DFT results

Task: estimate the r2SCAN+D4 result for BaO4SiSr (P2_1/m, monoclinic).
Answer: calculated maximum bandgap in the neighbourhood of the Fermi energy 5.491 eV and calculated energy gap between occupied and unoccupied states 5.491 eV

Q: What does r²SCAN give for a (110) slab of CsSe3V (C222_1, orthorhombic) (t_film = 12.9 Å)?
A: The γ_surf is 0.15 J/m^2.

Q: What does HSE give for Ca substituting for Ga in B2 CoGa (Pm-3m) (6.25% Ca)?
A: The average DOS within approximately ±0.4 eV of the Fermi level is 0.267 states/eV per atom.

Task: estimate the rev-vdW-DF2 result for a (110) slab of RuTa5W4 (P4/mmm, tetragonal) (t_film = 4.5 Å) (remark: doubtful: it includes the strain energy of another functional's geometry).
Answer: γ_surf 3.15 J/m^2

Q: What does HISS give for B2CoFeNi2 (Cm, monoclinic)?
A: The average DOS within approximately ±0.4 eV of the Fermi level is 0.173 states/eV per atom, the spin polarization near the Fermi level is 31.35 % and the largest single-site spin moment (m_max) is 3.036 μB.

Q: What does vdW-DF2 give for NiPtRu6W4 (P1, triclinic) (remark: doubtful: it includes the strain energy of another functional's geometry)?
A: The ΔE_f is 0.18 eV atom⁻¹.

Task: estimate the GGA-PBEsol result for a (10-10) slab of In3Pt2 (P-3m1, trigonal) (t_film = 7.9 Å).
Answer: γ_surf 1.31 J/m^2

Q: What does r²SCAN give for substitutional Zn on the Sn site (ZnSn) (site 3 of 3) in BiMg6Sn5 (C2/m, monoclinic) (substituted fraction x = 1/10)?
A: The substitutional energy is 0.12 eV.

Task: estimate the GGA-PBEsol result for AgTl2CrCl6 (C2/m).
Answer: magnetic moment 0.30 μ_B/atom

Task: estimate the GGA-PBEsol result for Co3FeGa2 (P4/mmm, tetragonal).
Answer: lattice constant a 2.840 Å and length of lattice vector c 8.434 Å

Task: estimate the r²SCAN result for the (101) surface of Ti4Pd (I4/mmm) (9.1 Å film).
Answer: γ_surf 2.03 J/m^2

Task: estimate the GGA-PBEsol result for substitutional Bi on the Sb site (BiSb) in Ga2SbY (P4/mmm, tetragonal) (substituted fraction x = 1/8).
Answer: substitutional energy 0.36 eV

Task: estimate the N12 result for a neutral vacant Sb site (VSb) (site 2 of 5) in AsIn6Sb5 (C2, monoclinic) (36-atom cell, μ_i = μ_i(pure element)) (remark: doubtful: it includes the strain energy of another functional's geometry).
Answer: E_form 2.26 eV

Q: What does GGA-PBEsol give for the (001) surface of PtAu4Ag4 (I4/mmm) (4.1 Å film) (remark: doubtful)?
A: The WF is 5.05 eV.

Task: estimate the PBEsol+DMFT result for the (100) surface of Li2TlMnBr6 (P-1) (15.6 Å film).
Answer: maximum dynamically screened moment of a d shell in the paramagnetic state 4.195 μB and max. d-shell μ_inst 4.282 μB

Q: What does r2SCAN+D3(BJ)+SOC give for a neutral native C interstitial (C_i) in CY5 (R-3m, rhombohedral) (Y-rich environment, 24 atoms per supercell) (remark: doubtful: it includes the strain energy of another functional's geometry)?
A: The E_form is 0.20 eV.

Q: What does MS-B86bl give for Fe2Mn5 (C2/c, monoclinic)?
A: The average DOS within approximately ±0.4 eV of the Fermi level is 1.184 states/eV per atom.

Task: estimate the PET-MAD-S 1.6+D3(BJ) (machine-learned potential) result for Sn substituting for P in InGaPSb (P3m1) (1 in 9).
Answer: substitutional energy 1.46 eV

Q: What does r2SCAN+rVV10 give for substitutional Hg on the Al site (HgAl) (site 2 of 2) in Al4Ga3N7 (C2/m, monoclinic) (substituted fraction x = 1/16)?
A: The substitutional energy is 8.65 eV.

Task: estimate the r²SCAN result for a (010) slab of Ag3InLa3 (P-1, triclinic) (t_film = 11.2 Å).
Answer: WF 2.80 eV

Task: estimate the HSE result for neutral Al on the Cu site (AlCu) (next to 3 Al, 1 Co, 3 Cu and 4 Hf) in Al2CoCu3Hf2 (P3m1, trigonal) (32-atom cell, μ_i = μ_i(pure element)) (remark: doubtful: it includes the strain energy of another functional's geometry).
Answer: E_form -0.28 eV

Q: What does PBEsol0 give for In substituting for Ag in Ag2HgSnSe4 (Pmn21) (1 in 8)?
A: The calculated maximum bandgap in the neighbourhood of the Fermi energy is 1.218 eV and the calculated energy gap between occupied and unoccupied states is 1.218 eV.

Task: estimate the GGA-PBEsol result for neutral interstitial H (H_i) in Pd2Si2Yb (I4/mmm, tetragonal) (25 atoms per supercell).
Answer: average DOS within approximately ±0.4 eV of the Fermi level 0.486 states/eV per atom

Task: estimate the WC result for a (110) slab of Co2CrGe Heusler alloy (t_film = 4.0 Å).
Answer: magnetic moment 0.56 μ_B/atom

Q: What does GGA-PBEsol give for a (110) slab of F6FeFr3 (Fm-3m, cubic) (t_film = 6.8 Å)?
A: The magnetic moment is 0.50 μ_B/atom.

Q: What does r²SCAN give for KScSe2 (R3m, rhombohedral)?
A: The mean atomic volume is 26.3 Å^3/atom.

Q: What does r²SCAN give for Ir5Ti (Cmmm, orthorhombic)?
A: The lattice constant a is 3.839 Å, the cell length b is 11.61 Å and the length of lattice vector c is 3.845 Å.

Task: estimate the HSE result for substitutional Si on the As site (SiAs) (site 3 of 3) in Al5As3BN3 (P3m1, trigonal) (substituted fraction x = 1/12).
Answer: substitutional energy 1.25 eV

Q: What does PET-OMat-S (machine-learned potential) give for substitutional Cd on the Mg site (CdMg) in Au2CaMg2 (I4/mmm, tetragonal) (substituted fraction x = 1/10)?
A: The substitutional energy is 0.28 eV.

Q: What does optB88-vdW give for substitutional Pd on the Cu site (PdCu) (13-fold site) in Cu7Ni2 (P-62m, hexagonal) (7.14% Pd-doped)?
A: The average DOS within approximately ±0.4 eV of the Fermi level is 0.690 states/eV per atom.

Q: What does LDA (VWN) give for a two-dimensional structure of Se2Ti (R-3m, rhombohedral) (3-layer)?
A: The average DOS within approximately ±0.2 eV of the Fermi level is 0.307 states/eV per atom.

Task: estimate the r2SCAN+D3(BJ) result for a neutral vacant Li site (VLi) in F3KLi2 (I4/mmm, tetragonal) (54 atoms per supercell).
Answer: total spin moment m_s of the cell 1 μB and largest single-site spin moment (m_max) 0.128 μB